Simulation summary

MoRh₂Zn [P4/mmm]
functional: optB86b-vdW
formation enthalpy: -0.32 eV/atom

Nb₈Ir [I4/mmm]
functional: rev-vdW-DF2
average DOS within approximately ±0.2 eV of the Fermi level: 0.814 states/eV per atom

CrMn₂Ni [Fm3̄m], (001) biaxial strain, ε = +1.2%
functional: LDA
remark: doubtful
average DOS within approximately ±0.2 eV of the Fermi level: 1.342 states/eV per atom
⟨v_F⟩: 1.817 10⁵ m/s
spin polarisation in the vicinity of the Fermi level: -46.48 %
maximum site-projected spin moment: 1.878 μB
strain-induced change in total energy: 1.364 meV/atom
mean in-plane normal stress in the tension-positive convention: 2.030 GPa

Ag₂CdSnS₄ [Pm]
functional: PBEsol
remark: without LO-TO splitting
highest optical phonon frequency at Γ: 339 cm^-1

MoF2Cl2 [P2/c], at 4.5 GPa
functional: vdW-DF2
net spin moment: 0.40 Bohr magnetons per atom

Cu₂ZrSTe₂ [C2/m]
functional: PET-OMat-S (machine-learned potential)
formation enthalpy: -0.65 eV/atom

CaMgHgF₆ [Imm2]
functional: SevenNet-l3i5 (machine-learned potential)
remark: without LO-TO splitting
highest optical phonon frequency at Γ: 396 cm^-1

SrCuO₆I [P312], uniaxial strain ∥ [11̄00]: +1.5%
functional: r²SCAN
remark: doubtful: two programs disagree under PBEsol
strain-induced change in total energy: 1.341 meV/atom
uniaxial normal stress (compression negative): 2.110 GPa

Hf3IrAl3Si2 [P-62m]
functional: HSE06
average DOS within approximately ±0.2 eV of the Fermi level: 0.418 states/eV per atom

TaW₂Mo₂ [I4/mmm]
functional: r²SCAN+SOC
average DOS within approximately ±0.2 eV of the Fermi level: 0.324 states/eV per atom

MgZn₃S₃Se [R3m]
functional: r²SCAN
remark: without LO-TO splitting
highest optical phonon frequency at Γ: 382 cm^-1

LuAlBr₅Cl [P1]
functional: r²SCAN+D3(BJ)
cell volume per atom: 29.3 A^3/atom